Calculated properties

Formula	Symmetry	Method	Remark	Formation energy [eV/atom]
SrCu3Ga	I4mm	DFT-LDA	doubtful: it includes the strain energy of another functional's geometry	-0.07